Calculated properties

Pt/Ru(0001) at 300 °C and 100 Pa by RPBE → lowest swap energy with the first subsurface layer 0.93 eV, O + H barrier height 0.73 eV, forward activation energy of the OH + H step 0.31 eV
InO(NO3) in Pcca, no. 54 by DFT-HSE06 → theoretical bandgap 3.29 eV
β-MgPd3 by DFT-r2SCAN → mean atomic volume 15.2 Å3/atom
CuAlS2 containing 10^19.6 Be atoms/cm³, grown at 950 °C, anion richness 1 (0 = anion-poor, 1 = anion-rich) and copper share 0.75 by r2SCAN → log10 of the hole concentration in cm⁻³ 21.22, log10 of the compensating charge concentration in cm⁻³ 17.55, thermodynamic supersaturation -0.368 eV